DFT results

## titanium iridium silicide (TiIrSi<sub>2</sub>) (Pmc2<sub>1</sub>), (010) surface plane, t<sub>film</sub> = 9.3 Å
vdW-DF-cx results
DOS near E<sub>F</sub> (about ±0.2 eV): 0.671 states/eV per atom